At the r2SCAN+rVV10 level, vacancy-compensated Bi-doped Hf0.5Zr0.5O2 (monoclinic, P21/c) with 12.5% Bi on cation sites and 3.12% vacancies on O sites (relaxed lattice parameters and positions (zero stress), one Hf14Zr14Bi4O62 SQS, no configurational averaging) shows a lattice parameter β of the monoclinic cell of 98.8 deg and a unit-cell volume per cation site of 36.04 Å³.

According to transition-state theory on r2SCAN+rVV10, one Kr atom in amorphous silicon oxycarbide with 9% C and no H (modelled as Si42C10O64) (at one cell's bottleneck, in a ring of 9 Si and 9 O atoms, centred 2.46 Å from the nearest atom of the undisturbed glass, closest contact Kr to O 2.66 Å) (remark: not checked against measurements; the glass is a bond-switching model; uncertain by an order of magnitude or more; a real film may be far more permeable) has a log10 of that cell's dilute-gas permeability in mol/(m s Pa) at 200 °C of -23.7, a log10 of that cell's dilute-gas permeability in mol/(m s Pa) at 400 °C of -20.9 and a log10 of that cell's dilute-gas permeability in mol/(m s Pa) at 900 °C of -18.0.

According to scalar-relativistic Hartree-Fock, the V + Bi system (two neutral atoms in free space) (most stable electronic state found, E = 0 for the dissociated atoms) (remark: not checked against measurements; lacks spin-orbit coupling, which matters here) has an interaction potential at an internuclear distance of 1 Å of 206.3 eV, an interaction potential at an internuclear distance of 1.1 Å of 141.1 eV, an interaction potential at an internuclear distance of 1.2 Å of 95.95 eV, an interaction potential at an internuclear distance of 1.3 Å of 65.33 eV, an interaction potential at an internuclear distance of 1.4 Å of 44.91 eV and an interaction potential at an internuclear distance of 1.5 Å of 30.98 eV.

At the collision-limit rate theory on PBE0-D3(BJ)//ωB97X-D3(BJ) level, the vapor-phase conversion of CoCl2 and AlH3 into CoHCl and AlH2Cl by exchange of ligands (remark: not checked against measurements; no saddle was found, and the real rate may be far lower; the pair may be trapped as a complex) shows an upper bound on log10(k_∞/cm³ molecule⁻¹ s⁻¹) at 100 °C of -9.4, an upper bound on log10(k_∞/cm³ molecule⁻¹ s⁻¹) at 200 °C of -9.3, an upper bound on log10(k_∞/cm³ molecule⁻¹ s⁻¹) at 300 °C of -9.3 and an upper bound on log10(k_∞/cm³ molecule⁻¹ s⁻¹) at 400 °C of -9.2.

At the LDA on r2SCAN+rVV10 geometries level, a free-standing (0001) film of 3 cation layers cut from wurtzite (P63mc) AlN (2×2 cell, with 3 × (OH⁻ added on the positive face and H⁺ added on the negative face) per 33 Å² cell) (remark: not checked against measurements; sensitive to the arrangement of H) shows a vacuum-level shift on going from the negatively to the positively polarised face of 0.83 eV.

According to r2SCAN, HfO2 (polar orthorhombic, No. 29) doped with Lu and Nb on 12.5% and 12.5% of the cation sites respectively (stress-free, one SQS (Hf24Lu4Nb4O64), homogeneous switching, polar layers become spacers and spacers become polar) (remark: not checked against measurements) has a ΔE between final and initial polarization states, E_final − E_initial, with dopants kept on their original sites of -4.0 meV per formula unit and a c-axis spontaneous polarization, half the polarization change on switching of 51.5 μC cm⁻².

At the HSE06 on r2SCAN+rVV10 geometries level, Ca-doped tetragonal (P42/nmc) ZrO2 with Ca on 3.12% of cation sites and compensating vacancies on 1.56% of O sites (-3% biaxial strain relative to the polar phase's (001) plane, lowest-energy orientation for this phase, one Zr31CaO63 SQS cell) (remark: not checked against measurements) shows a calculated band gap (counting any defect levels) of 5.4 eV.

At the optB88-vdW//rev-vdW-DF2 level, SiBr2I(ads) → SiBrI(ads) + Br(ads) on Si-terminated tetragonal WSi2(112) (remark: the same calculation in rev-vdW-DF2 missed its lab check; the saddle is mainly another motion than the bond's breaking) shows an intrinsic activation energy of the surface step, from the adsorbed reactant of 0.19 eV.

According to ωB97M-V//ωB97X-D3(BJ), the dissociation of gaseous Fe(CO)2(NO)2⁻ into Fe(CO)2(NO) and NO⁻ (remark: not checked against measurements; spin-contaminated) has a dissociation energy D_0 of 3.10 eV.

According to transition-state theory on optB88-vdW//r2SCAN+rVV10, the reaction O-H* + Ru(EtCp)2 → O-Ru(EtCp)* + EtCpH (Ru(EtCp)2 = bis(ethylcyclopentadienyl)ruthenium) at a full inhibitor layer of (dimethylamino)dimethyl(3,3,3-trifluoropropyl)silane (bound by SiMe2(C2H4CF3)(NMe2) + H* → SiC5H10F3* + C2H7N; 0.7 per nm²) on model SiOCH: methylated a-SiO2, 2.8 Si-CH3 nm⁻², 1.4 OH nm⁻² (1.45 nm² supercell, gas pressure 10 Pa) (remark: not checked against measurements; an unconfirmed saddle; includes a rearrangement of the surface; one patch of a glass that a learned potential made; the slab may have a lower form; with estimated vibrations) has a log10 of the net rate per site in s⁻¹ at 150 °C, ignoring competing reactions of -20.8, a log10 of the net rate per site in s⁻¹ at 250 °C, ignoring competing reactions of -16.0 and a log10 of the net rate per site in s⁻¹ at 350 °C, ignoring competing reactions of -13.1.

According to scalar-relativistic r2SCAN, the Se + Sr system (two neutral atoms in free space) (lowest-lying state found, unrestricted orbitals) has a ⟨S^2⟩ at 2.2 Å separation of 0.00 and a ⟨S^2⟩ at 2.4 Å separation of 0.00.

According to B2GP-PLYP-D3(BJ)//ωB97X-D3(BJ), the gas-phase ion-pair formation e⁻ + Ru(OMe) → Ru⁺ + OCH3⁻ + e⁻ (remark: not checked against measurements; an atom's spin-orbit lowering may be too small) has a reaction threshold energy from thermochemistry at 0 K of 8.44 eV.

According to r2SCAN+rVV10//rev-vdW-DF2, the reaction RuF5* + Si* → RuF4* + SiF* on Ru/Si-terminated CsCl-type RuSi(110) (remark: this method puts whole depositions too far uphill) has a reaction energy with each species adsorbed separately of -1.36 eV.

According to RPBE//rev-vdW-DF2, NO overlayer on Rh(111) (periodic surface cell of 1.01 square nanometres) (remark: lies above a mixture of thinner and denser layers in rev-vdW-DF2) has a mean adsorption energy (per adsorbate, negative for favorable adsorption) at a surface density of 13.9 nm⁻² of -1.21 eV.

According to r2SCAN ΔSCF on r2SCAN+rVV10 geometries, a C atom (bonded to 2 O, and to O of the surface) of intact adsorbed CO2 on clean α-Al2O3(0001) surface (surface coverage 0.73 nm⁻²) (remark: not checked against measurements; less sure, as electrons probably drifted into a level that the hole pulls down) has a C 1s chemical shift referenced to the carbon atom bonded to 2 O in the free CO2 molecule of -1.79 eV and a screening term in ΔE_B(C 1s) relative to C bound to 2 O in CO2(g) of -2.59 eV.

At the HSE06-D3(BJ)//r2SCAN+rVV10 level, the ligand transfer F* + BCl3 → Cl* + BFCl2, which hands Cl to a top Sn atom (originally bonded to 6 F) on (001) facet of SnF4 (in-plane supercell area: 1.65 nm2) (remark: r2SCAN+rVV10 missed its lab check on barriers) shows an activation energy from the adsorbed state of 0.59 eV, a transition-state energy relative to the separated reactants of 0.32 eV, a transition-state energy relative to the adsorbed products of 1.56 eV and an overall barrier including desorption (largest rise from any state to a later one) of 0.59 eV.